First-principles data

When In substituting for Mo in MoP2 (Cmc21) (1 in 12) is calculated with SG4 (remark: doubtful: it includes the strain energy of another functional's geometry), the substitutional energy is 4.6 eV.
When As substituting for S (AsS) in monoclinic Mg₂Cd₂STe₃ (Pm) (site fraction 1/4) is calculated with PET-OMat-S (machine-learned potential), the substitutional energy is 1.8 eV.